Calculated properties

r²SCAN+rVV10 run on non-crystalline HfO2 with 6.7 surface OH groups per square nanometer, HfCl4 adsorbed on a full inhibitor layer of benzoic acid (bound by PhCOOH + OH* → C7H5O2* + H2O; 5.0 per nm²), simulation cell cross-section 1.19 nm² (remark: one patch of a glass that a learned potential made) finished: nearest-neighbor distance from the molecule's Hf to inhibitor H = 3.17 Å, z-position of the precursor Hf relative to the top heavy atom of the undisturbed layer = 0.8 Å, net Bader charge of the adsorbed molecule = 0.00 e